{"formula": "gas-phase dissociative ionization e⁻ + ZnMe2(NH3) → ZnMe(NH3) + CH3⁺ + 2 e⁻", "xc": "ωB97M-V//ωB97X-D3(BJ)", "remark": "not checked against measurements", "thermochemical onset at 0 K [eV]": 12.95}